{"formula": "LaRh5P2", "sg": "Immm", "xc": "r²SCAN", "avg. Bader charge (La) [e]": 1.62, "avg. Bader charge (Rh) [e]": -0.27, "avg. Bader charge (P) [e]": -0.14}
{"formula": "PtGeS4", "sg": "C2/m", "xc": "r2SCAN+rVV10", "elastic tensor component C11 [GPa]": 36.2, "elastic tensor component C12 [GPa]": 16.4, "elastic tensor component C13 [GPa]": 18.0, "elastic tensor component C22 [GPa]": 180, "elastic tensor component C23 [GPa]": 45.4, "elastic tensor component C33 [GPa]": 187}
{"formula": "NaNbTe2", "sg": "P63/mmc", "xc": "r2SCAN+rVV10", "electron effective mass m* [m0]": 0.56}
{"formula": "Ag3(SO4)F", "sg": "P-43m", "xc": "r2SCAN shifted to the HSE06 gap", "direct absorption onset at α = 10 μm⁻¹ [eV]": 6.13, "α_dir(589 nm) [per μm]": 0.00, "ideal PCE at 0.5 μm absorber thickness (direct transitions only) [%]": 0.1}
{"formula": "Sr3Pd3Cu2", "sg": "Cmcm", "xc": "r²SCAN", "unscreened Drude ħω_p [eV]": 3.17, "smallest eigenvalue of the unscreened plasma frequency tensor [eV]": 2.67, "lowest plasmon excitation energy [eV]": 7.11, "localized surface plasmon resonance quality factor −ε_1/ε_2 at 633 nm": 0.11, "solar absorptance at zero transmittance [%]": 48, "daylight transmission at 10 nm thickness [%]": 38}
{"formula": "Ta2Nb4Si3C3", "sg": "C2/c", "xc": "r²SCAN", "n(C 2p) per atom summed over filled states": 3.2, "centroid of the occupied C 2p PDOS (E_F = 0) [eV]": -4.80}
{"formula": "CaAuF6", "sg": "P-1", "xc": "r²SCAN", "elastic tensor component C44 [GPa]": 58.2, "elastic tensor component C55 [GPa]": 27.3, "elastic tensor component C66 [GPa]": 10.6, "elastic tensor component C14 [GPa]": -12.1, "elastic tensor component C15 [GPa]": 2.0, "elastic tensor component C16 [GPa]": -4.1}
{"formula": "Li2TlAsBr6", "sg": "R-3", "xc": "r2SCAN shifted to the HSE06 gap+SOC", "refractive index at 589 nm (E ⊥ c)": 2.34, "refractive index at 589 nm for light polarized along c": 2.39}
{"formula": "V(PO4)F", "sg": "P-1", "xc": "r2SCAN+U", "V_zz at the P nucleus [×10²¹ V/m²]": 1.70, "EFG asymmetry parameter η at the P site": 0.94, "V_zz at the F nucleus [×10²¹ V/m²]": 11.8, "EFG asymmetry parameter η at the F site": 0.26}
{"formula": "hexagonal BaVS3", "sg": "P63/mmc", "xc": "r²SCAN", "unscreened Drude ħω_p [eV]": 1.69, "smallest eigenvalue of the unscreened plasma frequency tensor [eV]": 0.92, "lowest plasmon excitation energy [eV]": 9.83, "solar absorptance at zero transmittance [%]": 72, "daylight transmission at 10 nm thickness [%]": 59, "bandwidth of hyperbolic dispersion [eV]": 0.00}
{"formula": "Ba3Pd2As2", "sg": "Immm", "xc": "r2SCAN+rVV10", "CIE L*": 69, "CIE 1976 a* coordinate": 0.00, "yellowness (b*)": 4, "chroma C*": 4}
{"formula": "YRu2Sb2", "sg": "I4/mmm", "xc": "r²SCAN", "V_zz at the Sb nucleus [×10²¹ V/m²]": 13.8, "EFG asymmetry parameter η at the Sb site": 0.00, "magnitude of the Sb quadrupole coupling constant [MHz]": 181, "highest Sb NQR frequency [MHz]": 54.4}